WMoC (space group No. 119) | r2SCAN meta-GGA | elastic modulus C33: 526.3 GPa | elastic modulus C44: 162.0 GPa | directionally averaged bare plasma frequency: 4.527 eV | intraband plasma energy for polarisation parallel to the basal plane: 4.662 eV | unscreened plasma frequency along c: 4.245 eV | ρ × λ (directional average): 12.53 10⁻¹⁶ Ω m²
HfZr2C3 (space group No. 139) | r2SCAN meta-GGA | mean density of states in a window of roughly ±0.2 eV centred on E_F: 0.119 states/eV per atom